Within r²SCAN+rVV10, the reaction O-SiH2(SiH3)* + H2O → O-SiH2(OH)* + SiH4 (co-reactant's ligand exchange; following O-H* + Si3H8 → O-SiH2(SiH3)* + SiH4; the grafted Si is bonded to one O of the surface) on α-cristobalite SiO₂(101) surface with 4.9 single silanol groups/nm² (periodic cell with a 1.63 nm² cross section) is found to have a zero-point correction to the activation barrier (from the adsorbed state) of -0.06 eV, a zero-point correction to the transition-state energy (relative to the separated reactants) of 0.05 eV, a zero-point correction to the adsorption energy before reaction of 0.10 eV and a zero-point correction to the reaction energy (from the separated reactants to the separated products) of 0.02 eV.